Calculated properties

When an O atom (bonded to 2 In and 1 Zn; 2.52 Å from the defect) at interstitial H (charge -1; as a hydroxyl; nearest metals Zn at 2.5 Å, In at 2.7 Å, Zn at 2.7 Å, Ga at 3.0 Å and Zn at 3.2 Å) in reduced-density amorphous InGaZnO4 (ρ = 5.24 g cm⁻³) is calculated with HSE06 on r²SCAN geometries (remark: such values missed their lab check; a learned potential made the glass; metals trap two of the electrons, and in HSE06 such forms are almost never as stable as charge +1; includes a lasting rearrangement of the glass), the quadrupole coupling C_Q of ¹⁷O is 5.16 MHz.
We ran HSE06 on r²SCAN geometries on an O atom (bonded to 2 In and 1 Ga; 2.39 Å from the defect) at interstitial H (charge -1; as a hydroxyl; nearest metals Ga at 2.4 Å, In at 2.5 Å, Ga at 3.0 Å, In at 3.3 Å and Ga at 3.3 Å) in non-crystalline In–Ga–Zn oxide with [In]:[Ga]:[Zn] = 1:2:1 (remark: such values missed their lab check; a learned potential made the glass; metals trap two of the electrons, and in HSE06 such forms are almost never as stable as charge +1; includes a lasting rearrangement of the glass) and found that its quadrupole coupling C_Q of ¹⁷O is 5.91 MHz.
When an O atom (bonded to 2 In and 1 Ga; 3.28 Å from the defect) at an O vacancy holding one H (charge -1; as H on metal; the missing O was bonded to 2 In and 1 Ga; nearest metals In at 1.8 Å, In at 2.1 Å, Ga at 2.1 Å, In at 3.7 Å and Ga at 3.7 Å) in amorphous ternary oxide containing indium and gallium in a mole ratio of 1 to 1 is calculated with r²SCAN (remark: such values missed their lab check; a learned potential made the glass; metals trap two of the electrons, and in HSE06 such forms are almost never as stable as charge +1), the quadrupole coupling C_Q of ¹⁷O is 5.10 MHz and the field-gradient asymmetry η is 0.24.
We ran LAK on r²SCAN geometries on an O atom (bonded to 3 In; 3.47 Å from the defect) at an O vacancy (charge 0; the missing O was bonded to 3 In; nearest metals In at 2.0 Å, Zn at 2.2 Å, In at 2.4 Å, In at 2.5 Å and In at 2.9 Å) in amorphous In-Ga-Zn oxide (In:Ga:Zn = 5:1:3) (remark: such values missed their lab check; a learned potential made the glass; the structure isn't a minimum in HSE06; it may ionize in a larger cell) and found that its quadrupole coupling C_Q of ¹⁷O is 4.28 MHz.
We ran r²SCAN on an O atom (bonded to 3 Ga; to 3 Ga and 1 Zn without the defect; 2.71 Å from the defect) at an O vacancy holding one H (charge -1; as H on metal; the missing O was bonded to 3 Ga and 1 Zn; nearest metals Ga at 2.0 Å, Ga at 2.2 Å, Ga at 2.4 Å, Zn at 2.4 Å and Ga at 3.0 Å) in non-crystalline In–Ga–Zn oxide with [In]:[Ga]:[Zn] = 1:3:2 (remark: such values missed their lab check; a learned potential made the glass; it may ionize in a larger cell; metals trap two of the electrons, and in HSE06 such forms are almost never as stable as charge +1; includes a lasting rearrangement of the glass; the sign means little, as η is near 1) and found that its quadrupole coupling C_Q of ¹⁷O is -3.52 MHz and its field-gradient asymmetry η is 0.98.
When an O atom (bonded to 1 In and 3 Zn at 1.94 to 2.09 Å) in amorphous ternary oxide containing indium and zinc in a mole ratio of 1 to 3 (defect-free, melt-quenched sample 4) is calculated with r²SCAN with semicore states (remark: such values missed their lab check; a learned potential made the glass; the sign means little, as η is near 1), the quadrupole coupling C_Q of ¹⁷O is -1.69 MHz.
When an O atom (bonded to 2 In and 1 Ga; to 2 In, 1 Ga and 1 Zn without the defect; 4.00 Å from the defect) at an O vacancy holding one H (charge +1; as H on metal; the missing O was bonded to 3 In and 1 Zn; nearest metals In at 1.9 Å, In at 2.2 Å, In at 2.3 Å, Ga at 3.5 Å and Zn at 3.5 Å) in non-crystalline In–Ga–Zn oxide with [In]:[Ga]:[Zn] = 2:1:1 is calculated with HSE06 on r²SCAN geometries (remark: such values missed their lab check; a learned potential made the glass; includes a lasting rearrangement of the glass; the sign means little, as η is near 1), the quadrupole coupling C_Q of ¹⁷O is 3.43 MHz.
When an O atom (bonded to 2 Ga and 1 Zn at 1.84 to 2.07 Å) in amorphous ternary oxide containing gallium and zinc in a mole ratio of 5 to 1 (defect-free, melt-quenched sample 2) is calculated with r²SCAN with semicore states (remark: such values missed their lab check; a learned potential made the glass), the quadrupole coupling C_Q of ¹⁷O is 5.30 MHz.
When an O atom (bonded to 2 Ga; 3.69 Å from the defect) at interstitial H (charge -1; as a hydroxyl; nearest metals Ga at 2.4 Å, Ga at 2.5 Å, Ga at 2.5 Å, Ga at 2.6 Å and Ga at 2.7 Å) in Ga2O3 in the amorphous phase is calculated with LAK on r²SCAN geometries (remark: such values missed their lab check; a learned potential made the glass; metals trap two of the electrons, and in HSE06 such forms are almost never as stable as charge +1; includes a lasting rearrangement of the glass), the quadrupole coupling C_Q of ¹⁷O is 4.48 MHz.
We ran r²SCAN on an O atom (bonded to 1 In, 1 Ga and 2 Zn; 2.57 Å from the defect) at an O vacancy (charge 0; the missing O was bonded to 1 In, 2 Ga and 1 Zn; nearest metals Ga at 1.6 Å, Ga at 1.7 Å, Zn at 1.8 Å, In at 2.8 Å and Ga at 3.2 Å) in non-crystalline In–Ga–Zn oxide with [In]:[Ga]:[Zn] = 1:3:6 (remark: such values missed their lab check; a learned potential made the glass) and found that its quadrupole coupling C_Q of ¹⁷O is -2.76 MHz and its field-gradient asymmetry η is 0.63.
We ran HSE06 on r²SCAN geometries on an O atom (bonded to 1 Ga and 2 Zn; 3.76 Å from the defect) at an O vacancy (charge 0; the missing O was bonded to 1 Ga and 2 Zn; nearest metals Ga at 1.4 Å, Zn at 1.6 Å, Zn at 2.2 Å, Ga at 3.1 Å and Ga at 3.5 Å) in amorphous Ga-Zn oxide (Ga:Zn = 1:1) (remark: such values missed their lab check; a learned potential made the glass) and found that its quadrupole coupling C_Q of ¹⁷O is 4.74 MHz.
We ran r²SCAN with semicore states on an O atom (bonded to 2 Ga and 1 Zn at 1.80 to 1.92 Å) in amorphous In-Ga-Zn oxide (In:Ga:Zn = 2:2:1) (defect-free, quenched sample 7) (remark: such values missed their lab check; a learned potential made the glass) and found that its quadrupole coupling C_Q of ¹⁷O is 4.98 MHz.
We ran r²SCAN on an O atom (bonded to 2 In and 2 Zn; 2.85 Å from the defect) at interstitial H (charge -1; as H on metal; nearest metals Ga at 1.6 Å, Zn at 2.1 Å, In at 3.1 Å, Zn at 3.2 Å and In at 3.3 Å) in non-crystalline In–Ga–Zn oxide with [In]:[Ga]:[Zn] = 3:1:2 (remark: such values missed their lab check; a learned potential made the glass; usually not the lowest form at this charge; includes a lasting rearrangement of the glass) and found that its quadrupole coupling C_Q of ¹⁷O is -2.13 MHz and its field-gradient asymmetry η is 0.85.
When an O atom (bonded to 2 In and 2 Zn; 2.97 Å from the defect) at an O vacancy holding two H (charge 0; as two H on metals; the missing O was bonded to 3 In and 1 Zn; nearest metals Zn at 1.9 Å, In at 2.1 Å, In at 2.2 Å, In at 2.7 Å and Zn at 3.2 Å) in amorphous ternary oxide containing indium and zinc in a mole ratio of 1 to 1 is calculated with HSE06 on r²SCAN geometries (remark: such values missed their lab check; a learned potential made the glass), the quadrupole coupling C_Q of ¹⁷O is -1.87 MHz.